Computed values

Sr3Bi2Se6 (R-3m) | r2SCAN+rVV10 (remark: without LO-TO splitting) | top optical phonon 203 cm⁻¹
Mo2S5TeW (P3m1) | rVV10 (remark: without LO-TO splitting) | top optical phonon 433 cm⁻¹
Ag2GeSeTe (P21/m) | PBEsol (remark: without LO-TO splitting) | top optical phonon 216 cm⁻¹
PtNi (R-3m), -0.5% biaxial strain in the (11-20) plane | SevenNet-l3i5 (machine-learned potential) (remark: without LO-TO splitting) | top optical phonon 273 cm⁻¹